First-principles data

We ran r2SCAN on HSE06 geometries on the complex formed by a Ga atom occupying an Al lattice site and an Al vacancy defect in α-Al2O3 [R-3c] (charge -1, spin 1, about C1 symmetry, nucleus: O with 4 Al at 1.86 to 2.01 Å, 2.5 Å from the atom with the most spin) (remark: the sign means little, as η is near 1) and found that its ¹⁷O nuclear quadrupole coupling e²Qq/h is -0.89 MHz.
When the complex formed by a Sn atom occupying a Hf lattice site and a Sn atom occupying a Hf lattice site in monoclinic HfO2 [P21/c] (charge +1, spin 1/2, about C1 symmetry, nucleus: O with 2 Sn at 2.05 to 2.10 Å and 1 Hf at 2.10 Å, 2.7 Å from the atom with the most spin) is calculated with r2SCAN on HSE06 geometries (remark: the sign means little, as η is near 1), the ¹⁷O nuclear quadrupole coupling e²Qq/h is 2.72 MHz.